Computed values

r2SCAN+rVV10 predicts that Ba3Te4I2 (C2/c) has a formation energy from the elements of -1.61 eV per atom.
r2SCAN+rVV10 gives CsCeO2F (P4/mmm) a formation energy from the elements of -3.29 eV per atom.
r2SCAN meta-GGA predicts that Nb6VS8 (P2/m) has a formation energy from the elements of -1.22 eV per atom.
r2SCAN+rVV10 predicts that BiCl3 (Fddd) has a formation energy from the elements of -1.20 eV per atom. In experiments on BiCl3 (phase not stated), the formation enthalpy is -379 kJ/mol (298 K).
r2SCAN meta-GGA predicts that TaWSi4 (P6222) (spin polarization neglected) has a formation energy from the elements of -0.35 eV per atom.
r2SCAN meta-GGA predicts that Hf2PdAg2 (I4/mmm) has a formation energy from the elements of -0.20 eV per atom.
r2SCAN meta-GGA gives MgAu3 (I4/mmm) a formation energy from the elements of -0.40 eV per atom.
r2SCAN meta-GGA gives MgIr3B4 (P63/m) a formation energy from the elements of -0.34 eV per atom.
r2SCAN meta-GGA predicts that YScGe2 (Pmmn) has a formation energy from the elements of -0.91 eV per atom.
r2SCAN meta-GGA gives montroydite (mercuric oxide) (Pnma) a formation energy from the elements of -0.40 eV per atom. In experiments on it, the formation enthalpy is -21.71 kcal/mol (montroydite, red form).
r2SCAN meta-GGA gives Sc3AlO6 (R-3) a formation energy from the elements of -3.72 eV per atom.
r2SCAN+rVV10 gives MgSc2Te4 (Fd-3m) a formation energy from the elements of -1.32 eV per atom.
GGA-PBEsol gives NdIr3B2 (P6/mmm) a formation energy from the elements of -0.64 eV per atom.
r2SCAN meta-GGA gives TmCuS2 (P2/m) a formation energy from the elements of -1.61 eV per atom.
r2SCAN meta-GGA predicts that kieserite-type MgSeO4·H2O (C2/c) has a formation energy from the elements of -1.42 eV per atom. When MgSeO4(H2O)1 (phase not stated) is measured, the formation enthalpy is -1294.4 kJ/mol, or -1.4906 eV/atom (298 K).
r2SCAN meta-GGA gives BaYCu4 (Pmma) a formation energy from the elements of -0.12 eV per atom.
r2SCAN+rVV10 predicts that orthorhombic Ca3AsN has a formation energy from the elements of -1.33 eV per atom.
r2SCAN meta-GGA gives LaBS3 (Pna21) a formation energy from the elements of -1.56 eV per atom.
r2SCAN meta-GGA gives TiPt3 (Pmmn) a formation energy from the elements of -0.88 eV per atom.
r2SCAN+rVV10 predicts that CsSbO3 (R-3) has a formation energy from the elements of -1.76 eV per atom.
r2SCAN+D4 gives ThTeF2 (Pmma) a formation energy from the elements of -3.25 eV per atom.
GGA-PBE gives KRh2P2 (I4/mmm) a formation energy from the elements of -0.76 eV per atom.
GGA-PBEsol gives MgPtP (Pnma) a formation energy from the elements of -0.67 eV per atom.
r2SCAN+rVV10 predicts that vacancy-ordered double perovskite Tl2ZrCl6 (Fm-3m) has a formation energy from the elements of -1.82 eV per atom.
r2SCAN meta-GGA gives Pt3Cu2Zn (P-3m1) a formation energy from the elements of -0.33 eV per atom.
r2SCAN+rVV10 predicts that TlBePS4 (I-4) has a formation energy from the elements of -0.64 eV per atom.
r2SCAN meta-GGA gives Y2O2BrCl (P4mm) a formation energy from the elements of -3.32 eV per atom.
r2SCAN+rVV10 predicts that K2SiCl6 (Fm-3m) has a formation energy from the elements of -1.83 eV per atom.
r2SCAN meta-GGA predicts that CuZnS2 (P3m1) has a formation energy from the elements of -0.62 eV per atom.
GGA-PBEsol gives Sr2ScSbO6 (C2/m) a formation energy from the elements of -2.78 eV per atom.
r2SCAN meta-GGA predicts that Zn2Th5As2N6 (R-3m) has a formation energy from the elements of -1.49 eV per atom.
r2SCAN meta-GGA predicts that Ir4SnB4 (P42/n) has a formation energy from the elements of -0.13 eV per atom.